Relaxed structures from a DFT study of the aqueous cleavage of the Ti-O bond of TiF3-OTi(OH)3 (a cluster model of TiO2) by HF with H3O⁺; 3 further explicit waters, its parts already together

They can include metastable forms and fragments. Learned potentials proposed many of the starting structures.

An intermediate (4 F, 13 H, 8 O and 2 Ti atoms, charge +1, singlet), relaxed in B3LYP-D4 in a continuum of water:
27
pbc="F F F"
O -0.67 -1.541 0.604
Ti -0.143 0.189 0.894
O -0.772 -0.139 2.961
O -2.033 1.045 0.59
O 0.236 0.602 -0.727
Ti -0.227 0.43 -2.618
F -0.789 -0.104 -4.273
F 0.232 2.115 -3.086
F -1.972 0.922 -2.1
F 1.491 -0.253 -2.861
O 1.789 -0.178 1.409
O 0.27 2.11 1.747
O -0.775 -1.597 -2.068
O 3.173 -0.693 -0.701
H -1.004 -2.177 1.257
H -0.918 0.591 3.584
H -2.802 0.699 1.071
H -2.25 1.053 -0.374
H 1.997 -0.759 2.159
H -1.374 -0.856 3.217
H -0.467 2.657 2.067
H 2.58 -0.564 -1.474
H 0.982 2.185 2.404
H -0.817 -1.755 -1.088
H -1.601 -1.942 -2.444
H 3.478 -1.612 -0.764
H 2.384 -0.429 0.614

The products' complex (4 F, 13 H, 8 O and 2 Ti atoms, charge +1, singlet), relaxed in B3LYP-D4 in a continuum of water:
27
pbc="F F F"
O -1.381 -0.465 0.673
Ti -0.821 1.217 -0.532
O -2.623 0.501 -1.54
O 0.179 0.097 -1.597
O 0.464 1.609 0.732
Ti 2.336 -2.054 1.249
F 3.925 -2.113 0.36
F 1.987 -3.823 1.224
F 0.674 -1.533 1.942
F 3.102 -1.997 2.882
O 2.51 -0.006 0.885
O -0.875 2.722 -1.522
O 1.371 -2.074 -0.67
O -2.341 2.091 0.759
H -1.91 -1.16 0.25
H -3.409 1.07 -1.499
H 0.926 -1.248 -1.02
H 0.429 0.328 -2.507
H 1.724 0.623 0.848
H -2.503 0.273 -2.477
H -2.906 1.497 1.28
H 0.281 2.122 1.536
H -1.513 2.956 -2.215
H -0.639 -0.909 1.153
H 0.761 -2.811 -0.836
H -2.919 2.781 0.394
H 3.171 0.305 0.246

The reactants' complex (4 F, 13 H, 8 O and 2 Ti atoms, charge +1, singlet), relaxed in B3LYP-D4 in a continuum of water:
27
pbc="F F F"
O -0.004 1.227 1.361
Ti 1.051 1.041 -0.488
O -0.342 2.02 -1.307
O 2.303 1.056 -1.772
O 0.357 -0.624 -0.64
Ti -0.53 -2.038 0.04
F -0.576 -3.145 -1.414
F 0.864 -2.857 0.861
F -1.125 -1.163 1.593
F -2.618 1.334 -1.005
O 1.812 2.96 0.211
O 2.59 0.381 0.885
O -2.398 -1.309 -0.757
O -1.834 -3.617 0.885
H -0.454 0.398 1.652
H -1.652 1.663 -1.149
H 0.405 1.635 2.14
H 3.017 1.697 -1.924
H 2.488 2.939 0.909
H -0.178 2.58 -2.083
H 3.31 -0.146 0.502
H 1.155 3.62 0.489
H 2.306 -0.084 1.69
H -2.505 -0.328 -0.832
H -2.654 -1.677 -1.617
H -2.263 -4.225 0.262
H -2.525 -3.338 1.509

An intermediate (4 F, 13 H, 8 O and 2 Ti atoms, charge +1, singlet), relaxed in B3LYP-D4 in a continuum of water:
27
pbc="F F F"
O 1.506 1.102 1.272
Ti 1.583 0.032 -0.508
O 1.032 -0.617 -2.455
O 2.931 -0.819 -0.19
O 0.141 -1.166 0.132
Ti -1.8 -1.732 -0.318
F -3.52 -2.243 -0.562
F -1.231 -2.146 -2.011
F -1.357 -3.303 0.504
F -2.153 0.045 -0.722
O -0.098 1.708 -1.029
O -2.265 -1.042 1.652
O -0.978 1.27 2.241
O 2.631 1.563 -1.497
H 2.116 0.836 1.979
H 0.277 -1.244 -2.491
H 0.597 1.2 1.682
H 0.513 -1.849 0.716
H -0.13 2.442 -0.396
H 1.727 -0.971 -3.034
H -2.121 -1.672 2.377
H -0.959 1.246 -0.937
H -1.812 -0.194 1.916
H -1.44 1.992 1.782
H -1.022 1.503 3.183
H 2.235 2.39 -1.817
H 3.595 1.67 -1.473

An intermediate (4 F, 13 H, 8 O and 2 Ti atoms, charge +1, singlet), relaxed in B3LYP-D4 in a continuum of water:
27
pbc="F F F"
O 1.495 1.127 1.301
Ti 1.586 0.052 -0.473
O 1.062 -0.601 -2.427
O 2.939 -0.788 -0.146
O 0.146 -1.154 0.148
Ti -1.794 -1.717 -0.316
F -3.513 -2.226 -0.573
F -1.212 -2.122 -2.007
F -1.356 -3.289 0.505
F -2.141 0.062 -0.717
O -0.087 1.724 -1.007
O -2.27 -1.034 1.653
O -0.984 1.268 2.283
O 2.634 1.606 -1.451
H 2.109 0.874 2.01
H 0.309 -1.23 -2.471
H 0.585 1.219 1.71
H 0.514 -1.839 0.733
H -0.119 2.465 -0.383
H 1.764 -0.951 -2.999
H -2.133 -1.669 2.375
H -0.949 1.265 -0.916
H -1.818 -0.188 1.926
H -1.457 2.009 1.866
H -1.011 1.459 3.235
H 2.177 2.217 -2.053
H 3.526 1.457 -1.804
